Task: estimate the LDA result for ordered NbAs0.5P0.5 (010) in #44 (d_slab = 3.4 Å).
Answer: valence band maximum below the vacuum level 5.1 eV

Task: estimate the PBE+D3 result for AlGa2P2Sb (11-20) in #156 (d_slab = 4.0 Å).
Answer: electron affinity 3.5 eV

Q: What does HSE06@PBE give for anatase-type ZrO2 (001) (d_slab = 10.8 Å)?
A: The valence band maximum below the vacuum level is 7.2 eV.

Task: estimate the r2SCAN result for the (010) surface of MgZn2O3 in Imm2 (14.7 Å film).
Answer: surface energy γ 1.2 J/m²

Q: What does PBEsol give for ordered Ga0.5Al0.5P (100) in #31 (d_slab = 7.7 Å)?
A: The surface energy γ is 0.8 J/m².

Q: What does PBEsol give for Zn3Cd2MgO6 in #146?
A: The E_f is -1.5 eV/atom.

Q: What does PBEsol give for Cu3Mg (11-20) in #166 (d_slab = 5.4 Å)?
A: The vacuum work function is 3.8 eV.

Q: What does PBEsol give for a (0001) film of SiO2 (about 13 Å thick, with Se for the outermost O)?
A: The electron affinity is 4.0 eV.

Task: estimate the PBE result for C15 Pt2La (remark: doubtful: it includes the strain energy of another functional's geometry).
Answer: E_f -1.1 eV/atom

Q: What does PBEsol give for neutral Si(Ge) (next to 3 Ge and 1 Si) in ordered Si0.5Ge0.5 in #156 (32-site supercell)?
A: The calculated largest eigenvalue gap in the neighborhood of the Fermi level is 0.344 eV and the calculated energy of the lowest unoccupied state relative to the highest occupied state is 0.344 eV.
In the lab, Si0.5Ge0.5 (alloy, amorphous) shows an optical gap of 1.45 eV (film, hydrogenated a-Si,Ge:H, about 50 at.% Ge, glow discharge, Tauc plot).

Task: estimate the PW91 result for ordered In0.5Ga0.5N in #115 (remark: doubtful: it includes the strain energy of another functional's geometry).
Answer: enthalpy of mixing ΔH_mix from the F-43m end members GaN and InN 48.36 meV atom⁻¹

Task: estimate the SevenNet-l3i5 (machine-learned potential) result for ZrHfCN (11-20) in #160 (d_slab = 8.2 Å).
Answer: surface energy γ 2.7 J/m²